compound & space group & method & density [g/cm³] & mean distance to the nearest neighbour [Å] & lattice constant a [Å] & lattice constant c [Å] & mean distance from the In site to its 4 nearest neighbours [Å] \\
\hline
In2BP3 & P3m1 & r2SCAN & 4.400 & 2.268 & 3.871 & 9.695 & 2.484 \\